{"compound": "InGa5P6", "space_group": "Cm", "method": "PET-OMat-S+D3(BJ) (machine-learned potential)", "θ_D from elastic constants [K]": 387.2}
{"compound": "HfZrCN", "space_group": "P2/m", "system": "P2/m order with 25% unlike pairs", "method": "DFT-PBEsol", "enthalpy of formation [eV/atom]": -1.52}
{"compound": "PbCdS2", "space_group": "Cm, No. 8", "method": "rev-vdW-DF2", "enthalpy of formation [eV/atom]": -0.50}
{"compound": "HfTa2C3", "space_group": "P-3m1, No. 164", "method": "DFT-r2SCAN", "mean atomic volume [Å^3/atom]": 11.5}
{"compound": "BaPb2Zr3O9", "space_group": "Amm2", "system": "+2% uniaxial strain along [100]", "method": "DFT-PBEsol", "distance from lead to the furthest atom in its first coordination sphere [angstrom]": 2.354, "average lateral strain [%]": -0.467}
{"compound": "ordered HgSe0.25Te0.75", "space_group": "P-4m2, No. 115", "method": "MACE-MPA-0 (machine-learned potential)", "bulk modulus B_0 [GPa]": 37}
{"compound": "zinc blende SnS", "method": "PET-MAD-S 1.6 (machine-learned potential)", "remark": "doubtful: it includes the strain energy of another functional's geometry", "structural energy difference relative to the Pnma form [meV/atom]": 383.8}
{"compound": "InGa2PAs2", "space_group": "Imm2, No. 44", "system": "-3% equibiaxial strain in (001), other strain components zero", "method": "rSCAN", "hole eff. mass (directional harmonic avg.) [m0]": 0.159}
{"compound": "MgCd2ZnS4", "space_group": "P3m1", "system": "-3.6% uniaxial strain along [11-20]", "method": "HSE06@PBE", "calculated energy gap [eV]": 2.51}
{"compound": "ZrTiSn2S8", "space_group": "P2/m", "system": "on the lattice of ZrTiSn2Se8", "method": "DFT-PBE", "near-Fermi-level density of states (DOS, window half-width ≈ 0.4 eV) [states/eV per atom]": 0.188}
{"compound": "Na2NbNO6", "space_group": "R32, No. 155", "method": "MACE-MPA-0+D3(BJ) (machine-learned potential)", "mean atomic volume [Å^3/atom]": 13.6}
{"compound": "PbBr2", "space_group": "Cmce, No. 64", "system": "+2% (001) biaxial strain", "method": "r²SCAN+rVV10", "remark": "without LO-TO splitting", "maximum zone-center phonon frequency (no LO-TO splitting) [cm⁻¹]": 141}
{"compound": "MgAg2In", "space_group": "Fm-3m, No. 225", "method": "PET-OMat-S (machine-learned potential)", "bulk modulus B_0 [GPa]": 69}
{"compound": "Sc2GaAl3N6", "space_group": "Cm, No. 8", "system": "uniaxial strain ε = +2% along [001]", "method": "DFT-PBEsol", "CBM effective mass [m0]": 0.29}
{"compound": "K4Cd2CS2", "space_group": "P4/mmm, No. 123", "system": "at a pressure of 2 GPa", "method": "DFT-PBEsol", "near-Fermi-level density of states (DOS, window half-width ≈ 0.2 eV) [states/eV per atom]": 0.464}
{"compound": "ScZnAlO4", "space_group": "R3m", "system": "+1% biaxial strain in the (0001) plane", "method": "DFT-PBEsol", "unit cell dimension a [angstrom]": 3.246, "lattice constant c [angstrom]": 25.01, "ρ_calc [g cm⁻³]": 4.394, "⟨d_NN⟩ [angstrom]": 1.926, "minimum first-shell coordination distance d_min of O [angstrom]": 1.861, "distance from oxygen to the furthest atom in its first coordination sphere [angstrom]": 2.134}